We ran optB86b-vdW on Zr2RhHg [P4/mmm] (remark: doubtful: it relaxed to a cell whose proportions differ from the given one's by over 8%) and found that its density of states within about 0.2 eV of the Fermi level is 0.884 states/eV per atom and its mean Fermi velocity is 3.325 10⁵ m/s.